{"formula": "LaNi4Pd8", "sg": "I4/mmm", "xc": "DFT-r2SCAN", "energy of formation [eV per atom]": -0.25}
{"formula": "PrIr2Si2", "sg": "P4/nmm", "xc": "DFT-r2SCAN", "density [g/cm³]": 11.16, "energy above competing phases [meV/atom]": 25, "states at Fermi level [per eV per atom]": 0.49}
{"formula": "SbAsSe3", "sg": "P21/c", "xc": "DFT-r2SCAN", "net moment [μB per atom]": 0.00}
{"formula": "Ca6Al4Sb7As(001) surface", "sg": "Pm", "xc": "DFT-r2SCAN", "surface energy [J/m²]": 0.53}
{"formula": "Sc3Ru3RhSn", "sg": "R-3m", "case": "(10-11) surface", "xc": "DFT-r2SCAN", "surface energy [J/m²]": 1.99}
{"formula": "KCaVO4", "sg": "Cc", "xc": "DFT-HSE06", "volume [Å³ per atom]": 20.3}
{"formula": "La2MgGeO6", "sg": "R-3", "xc": "DFT-r2SCAN", "lattice thermal conductivity along a at 300 K by the Boltzmann equation in r2SCAN [W/(m K)]": 2.63, "lattice thermal conductivity along b at 300 K by the Boltzmann equation in r2SCAN [W/(m K)]": 2.63, "lattice thermal conductivity along c at 300 K by the Boltzmann equation in r2SCAN [W/(m K)]": 3.69, "free path beyond which half of the heat is carried at 300 K by the Boltzmann equation in r2SCAN [nm]": 5.7, "mean lattice thermal conductivity with one isotope of each element at 300 K by the Boltzmann equation in r2SCAN [W/(m K)]": 3.01, "share of the heat-carrying phonons' scattering that is by four-phonon collisions at 300 K by the Boltzmann equation in r2SCAN [%]": 15.5}
{"formula": "VMn2Co3Ge2P(140) surface", "sg": "Amm2", "xc": "DFT-r2SCAN", "surface energy [J/m²]": 1.62}
{"formula": "SnWO4", "sg": "P2/c", "xc": "r2SCAN+U", "net moment [μB per atom]": 0.00}
{"formula": "ScWN3", "sg": "R3c", "xc": "DFT-r2SCAN", "volume [Å³ per atom]": 11.6}
{"formula": "Cs4Mg3Br4Cl6", "sg": "Cmce", "xc": "DFT-r2SCAN", "volume [Å³ per atom]": 32.7}
{"formula": "rhombohedral iron(III) fluoride(11-26) surface", "xc": "r2SCAN+U", "surface energy [J/m²]": 0.77}